- lanthanum bromide (10-10) [P6<sub>3</sub>/m]/gallium arsenide (111)B [F-43m] stack: r2SCAN+rVV10 W<sub>sep</sub> 0.0698 J m⁻², closest atomic contact across the interface 2.63 Å, interfacial dipole energy -0.270 eV
- Cu<sub>6</sub>Sn<sub>5</sub>(100) [C2/c]/lead sulfide (110) [Fm-3m] stack: r2SCAN+rVV10 (remark: this method failed a lab check: work of separation) W<sub>sep</sub> 0.915 J m⁻²
- V<sub>5</sub>Se<sub>4</sub> (space group I4/m), spin-restricted: r²SCAN atomic volume 17 A^3/atom
- Ba<sub>3</sub>SnO(111) [Pm-3m]/copper(111) [Fm-3m] stack: r2SCAN+rVV10 W<sub>sep</sub> 1.98 J m⁻², closest atomic contact across the interface 2.77 Å, work function difference (Ba<sub>3</sub>SnO minus Cu) -2.34 eV
- niobium nitride (100) [Fm-3m] on zinc ferrite (100) [Fd-3m]: r2SCAN+rVV10 with HSE06 band edges (remark: this method failed a lab check: a barrier's change between two metals on one substrate) n-SBH 0.982 eV, p-SBH 1.91 eV
- β-Al<sub>0.25</sub>In<sub>0.25</sub>Ga<sub>1.5</sub>O<sub>3</sub>/β-AlGa<sub>0.75</sub>In<sub>0.25</sub>O<sub>3</sub> heterojunction on β-Ga<sub>2</sub>O<sub>3</sub>(−201): a dielectric-dependent hybrid + spin-orbit coupling E<sub>c</sub>(β-AlGa0.75In0.25O3) - E<sub>c</sub>(β-Al0.25In0.25Ga1.5O3) 0.502 eV, calculated bandgap of β-Al<sub>0.25</sub>In<sub>0.25</sub>Ga<sub>1.5</sub>O<sub>3</sub> 5.05 eV, calculated bandgap of β-AlGa0.75In0.25O3 5.75 eV
- holmium monotelluride (100) [Fm-3m]/AlGaN<sub>2</sub>(010) [Pmc2<sub>1</sub>] [wurtzite (10-10)] stack: r2SCAN+rVV10 closest atomic contact across the interface 2.19 Å, interfacial dipole energy -1.26 eV
- Fm-3m LiI(100) on Fd-3m Si(110), fit 2: r2SCAN+rVV10 with HSE06 band edges E<sub>v</sub>(LiI) - E<sub>v</sub>(Si) -1.82 eV, E<sub>c</sub>(LiI) - E<sub>c</sub>(Si) 2.03 eV
- Pnma Pt3Ge2(100) on Pna21 MgGeN2(100): r2SCAN+rVV10 closest atomic contact across the interface 1.85 Å, interfacial dipole energy 0.567 eV
- Nb<sub>4</sub>N<sub>5</sub>(100) [I4/m]/bismuth phosphate (10-10) [P3<sub>1</sub>21] stack: r2SCAN+rVV10 closest atomic contact across the interface 2.12 Å
- 2D heterostructure hafnium triselenide/molybdenum trioxide: r2SCAN+rVV10 (remark: unreliable, as it has next to no gap) interlayer binding energy 12.5 meV/Å^2, interlayer separation 3.01 Å
- In0.5Ga0.5P/In0.5625Al0.4375As0.5P0.5 on In0.5625Al0.4375As0.5P0.5(001): HSE06 + spin-orbit coupling E<sub>c</sub>(In<sub>0.5625</sub>Al<sub>0.4375</sub>As<sub>0.5</sub>P<sub>0.5</sub>) - E<sub>c</sub>(In<sub>0.5</sub>Ga<sub>0.5</sub>P) 0.121 eV, E<sub>v</sub>(In<sub>0.5</sub>Ga<sub>0.5</sub>P) - E<sub>v</sub>(In<sub>0.5625</sub>Al<sub>0.4375</sub>As<sub>0.5</sub>P<sub>0.5</sub>) 0.103 eV, calculated bandgap of In<sub>0.5</sub>Ga<sub>0.5</sub>P 1.60 eV, calculated bandgap of In<sub>0.5625</sub>Al<sub>0.4375</sub>As<sub>0.5</sub>P<sub>0.5</sub> 1.83 eV
- Sr<sub>4</sub>P<sub>2</sub>O(101) [I4/mmm]/barium metasilicate (001) [P2<sub>1</sub>2<sub>1</sub>2<sub>1</sub>] interface: r2SCAN+rVV10 with HSE06 band edges E<sub>v</sub>(Sr<sub>4</sub>P<sub>2</sub>O) - E<sub>v</sub>(BaSiO<sub>3</sub>) 4.01 eV, E<sub>c</sub>(Sr<sub>4</sub>P<sub>2</sub>O) - E<sub>c</sub>(BaSiO<sub>3</sub>) -0.545 eV
- In0.5625Al0.4375As/In0.8125Ga0.1875As0.375P0.625 on InP(001): HSE06 + spin-orbit coupling E<sub>c</sub>(In<sub>0.8125</sub>Ga<sub>0.1875</sub>As<sub>0.375</sub>P<sub>0.625</sub>) - E<sub>c</sub>(In<sub>0.5625</sub>Al<sub>0.4375</sub>As) -0.266 eV, E<sub>v</sub>(In<sub>0.5625</sub>Al<sub>0.4375</sub>As) - E<sub>v</sub>(In<sub>0.8125</sub>Ga<sub>0.1875</sub>As<sub>0.375</sub>P<sub>0.625</sub>) 0.0277 eV, calculated bandgap of In<sub>0.5625</sub>Al<sub>0.4375</sub>As 1.29 eV, calculated bandgap of In<sub>0.8125</sub>Ga<sub>0.1875</sub>As<sub>0.375</sub>P<sub>0.625</sub> 1.05 eV
- copper(100) [Fm-3m]/AgYTe<sub>2</sub>(001) [P-42<sub>1</sub>m] stack: r2SCAN+rVV10 closest atomic contact across the interface 2.52 Å, interfacial dipole energy 0.541 eV
- sodium(110) [Im-3m] on magnesium orthogermanate (110) [Fd-3m]: r2SCAN+rVV10 with HSE06 band edges (remark: this method failed a lab check: a barrier's change between two metals on one substrate) n-SBH 1.44 eV, p-SBH 3.80 eV
- Fm-3m Al(111) on C2/m SrBi2O4(100): r2SCAN+rVV10 closest atomic contact across the interface 1.84 Å, interfacial dipole energy 1.41 eV
- Pmc21 InGaN2(010) [wurtzite (10-10)] on Pnma SrGd2O4(101): r2SCAN+rVV10 W<sub>sep</sub> 1.42 J m⁻², closest atomic contact across the interface 2.14 Å, interfacial dipole energy 1.39 eV
- Cu<sub>2</sub>CdSiTe<sub>4</sub>(001) [I-42m]/indium phosphide (100) [F-43m] stack, fit 2: r2SCAN+rVV10 W<sub>sep</sub> 1.34 J m⁻², closest atomic contact across the interface 2.24 Å, interfacial dipole energy -0.600 eV
- monolayer InSe on VN(100): r2SCAN+rVV10 work per unit area to rigidly separate the interface 0.423 J m⁻², interface distance d 3.11 Å, contact work function 3.80 eV, change in vacuum level upon adsorption of the 2D material 0.356 eV
- silicon diselenide (100) [Ibam]/InSbS<sub>3</sub>(001) [Pnma] interface: r2SCAN+rVV10 with HSE06 band edges E<sub>v</sub>(SiSe<sub>2</sub>) - E<sub>v</sub>(InSbS<sub>3</sub>) 0.164 eV, E<sub>c</sub>(SiSe<sub>2</sub>) - E<sub>c</sub>(InSbS<sub>3</sub>) 0.668 eV
- molybdenum trioxide (100) [Pnma]/tin disulfide (0001) [P-3m1] stack: r2SCAN+rVV10 W<sub>sep</sub> 0.163 J m⁻², closest atomic contact across the interface 3.06 Å, interfacial dipole energy 0.101 eV
- gallium arsenide (110) [F-43m]/cadmium tin phosphide (110) [I-42d] stack: r2SCAN+rVV10 W<sub>sep</sub> 1.66 J m⁻², closest atomic contact across the interface 2.34 Å, interfacial dipole energy -0.00760 eV
- K<sub>2</sub>MgH<sub>4</sub>(001) [I4/mmm]/silicon(110) [Fd-3m] stack, fit 2: r2SCAN+rVV10 W<sub>sep</sub> 0.202 J m⁻², closest atomic contact across the interface 3.25 Å, interfacial dipole energy -1.20 eV